Simulation summary

rev-vdW-DF2 predicts that the elementary step RhH(PF3)* + * → Rh(PF3)* + H* on Rh(111) (remark: this method missed its lab check; a ligand is bound by another atom than usual) has a forward barrier Ea,fwd, referenced to the adsorbed reactant of 0.22 eV.
RPBE//rev-vdW-DF2 gives splitting of chemisorbed SiBr3CH3 into adsorbed SiBr2CH3 and a bromine adatom on Si-terminated C54-type TiSi2(111) (remark: the reactant is unbound in this method, so this means little) a forward barrier Ea,fwd, referenced to the adsorbed reactant of 0.77 eV.
rev-vdW-DF2 gives the reaction CNH* → NH* + C* on Si-terminated TiSi(210) (axes b < c < a) (remark: this method missed its lab check) a forward barrier Ea,fwd, referenced to the adsorbed reactant of 1.24 eV.
optB88-vdW//rev-vdW-DF2 predicts that Ta(NH3)Cl3(ads) → Ta(NH2)Cl3(ads) + H(ads) on ε-TaN(10-11) (N termination) (remark: the same calculation in rev-vdW-DF2 missed its lab check; further bonds break past the saddle) has a forward barrier Ea,fwd, referenced to the adsorbed reactant of 0.70 eV.
optB88-vdW//rev-vdW-DF2 gives the reaction P2* → 2 P* on Ni-terminated δ-Ni2Si(100) (axes b < a < c) (remark: the same calculation in rev-vdW-DF2 missed its lab check; the saddle has no imaginary mode on a rigid slab; the barrier may be too low, as DFT didn't follow the whole path) a forward barrier Ea,fwd, referenced to the adsorbed reactant of 0.29 eV.
rev-vdW-DF2 gives RuO(CH2CHCH2)* → RuO* + CH2CHCH2* on Ru(0001) (remark: this method missed its lab check) a forward barrier Ea,fwd, referenced to the adsorbed reactant of 0.73 eV.
r2SCAN+rVV10//rev-vdW-DF2 gives the reaction cyclo[CCCH2CH2CH(O)CH]* → CCH2CH2CH(O)CHC* on W(110) (remark: the same calculation in rev-vdW-DF2 missed its lab check) a forward barrier Ea,fwd, referenced to the adsorbed reactant of 0.76 eV.
optB88-vdW//rev-vdW-DF2 predicts that the reaction Mo(PF3)4* → Mo(PF3)3* + PF3* on Si-terminated Mo3Si(110) (remark: the same calculation in rev-vdW-DF2 missed its lab check) has a forward barrier Ea,fwd, referenced to the adsorbed reactant of 0.83 eV.
optB88-vdW//rev-vdW-DF2 predicts that the RhSi(011) surface reaction cyclo[CH2CH2CH2CH2CH2]* → cyclo[CH2CH2CH2CH2CH]* + H* (MnP-type phase, silicon termination, unit cell with b < a < c) (remark: the same calculation in rev-vdW-DF2 missed its lab check) has a forward barrier Ea,fwd, referenced to the adsorbed reactant of 1.15 eV and an ETS relative to the gas-phase reactant of 0.56 eV.
r2SCAN+rVV10//rev-vdW-DF2 gives the reaction SiHF* → SiH* + F* on Si-terminated hexagonal MoSi2(10-11) (remark: the same calculation in rev-vdW-DF2 missed its lab check) a forward barrier Ea,fwd, referenced to the adsorbed reactant of 0.38 eV.
RPBE//rev-vdW-DF2 gives the elementary step CH3N(CH)CH3* + * → CH3N(C)CH3* + H* on Co(0001) (remark: the top lies below the separated reactants or products) a forward barrier Ea,fwd, referenced to the adsorbed reactant of -0.10 eV.
RPBE//rev-vdW-DF2 gives Mo(321): SiHOC(CH3)(CHC(CH3)(O))* -> SiOC(CH3)(CHC(CH3)(O))* + H* a forward barrier Ea,fwd, referenced to the adsorbed reactant of 0.03 eV.
RPBE//rev-vdW-DF2 gives the reaction SiN* → N* + Si* on Ru/Si-terminated CsCl-type RuSi(110) (remark: the saddle has no imaginary mode on a rigid slab) a forward barrier Ea,fwd, referenced to the adsorbed reactant of 1.16 eV.
optB88-vdW//rev-vdW-DF2 gives the reaction Al(N(CH3)2)2(Cp)* → Al(N(CH3)2)(Cp)* + N(CH3)2* on Al-terminated Al3Ta(110) (remark: the same calculation in rev-vdW-DF2 missed its lab check) a forward barrier Ea,fwd, referenced to the adsorbed reactant of 0.60 eV and an ETS relative to the gas-phase reactant of -2.47 eV.
optB88-vdW//rev-vdW-DF2 gives the reaction Co(tmeda)Cl* → CoCl* + tmeda* on Co/Si-terminated CoSi(100) precovered with 15.4 Si per nm² (1.56 nm² cell, tmeda: tetramethylethylenediamine) (remark: the same calculation in rev-vdW-DF2 missed its lab check on clean surfaces' barriers; the surface itself rearranges; an adsorbed state may be short-lived; the saddle has no imaginary mode on a rigid slab; the layer is metastable; a lower path, on which other bonds change too, may exist; DFT didn't follow the whole path; the saddle is mainly another motion than the bond's breaking) a forward barrier Ea,fwd, referenced to the adsorbed reactant of 1.02 eV.
RPBE//rev-vdW-DF2 gives the reaction Ru(EtCp)2* → Ru(cyclo[C(CHCH3)CHCHCHCH])(EtCp)* + H* on Al-terminated RuAl(100) (remark: the reactant is unbound in this method, so this means little) a forward barrier Ea,fwd, referenced to the adsorbed reactant of 1.53 eV.